Crystal, Space group, Method, Bulk modulus [GPa]
La2CoPdC, P4/mmm, PBEsol, 105
AlGe2Nd, "P-3m1, No. 164", MACE-MPA-0 (machine-learned potential), 69
ordered BaAs2.5P0.5, "Cm, No. 8", HSE06, 39
Co2Cu2MgY, "Imm2, No. 44", SevenNet-l3i5 (machine-learned potential), 114
TiIrSi, P-6m2, r2SCAN, 222
Al2CO, "I-42d, No. 122", PBEsol, 160
AsBe4N6Sb, "Cm, No. 8", r2SCAN, 186
CdPb2Se3, "P-3m1, No. 164", PBEsol, 59